ZnPbTe2 (P3m1, no. 156) by LDA → lowest optical-branch frequency at the BZ center (negative for an imaginary mode) 17.06 cm-1
TlSbBr6 (C2/m, no. 12) by PBEsol → bulk modulus B0 6 GPa
LiYTe2 (P4/mmm) by PBEsol (remark: without LO-TO splitting) → highest phonon wavenumber at q = 0 (without LO–TO splitting) 206 cm-1
Mo (Im-3m) by r2SCAN → unit cell dimension a 3.155 angstrom, ρ 10.14 g/cm3, average nearest-neighbor distance ⟨dNN⟩ 2.732 angstrom, mean separation ⟨d⟩ between molybdenum and its 8 closest neighbors 2.732 angstrom [lab value: a = 3.14 Å, density 10.22 g/cm³ (at STP)]